| Crystal | Space group | System | Functional | Remark | ³¹P isotropic hyperfine interaction a_iso [MHz] | b(³¹P) (A∥ = a + 2b) [MHz] |
|---|---|---|---|---|---|---|
| zinc-blende gallium phosphide | F-43m | substitutional Cr impurity at the Ga site (Cr_{Ga}), charge -2, spin 5/2, about Td symmetry, nucleus: P with 3 Ga at 2.31 Å and 1 Cr at 2.40 Å, 2.4 Å from the atom with the most spin, mean of 4 alike | DFT-HSE06 | the isotropic part lacks core polarization | -40.3 | -1.07 |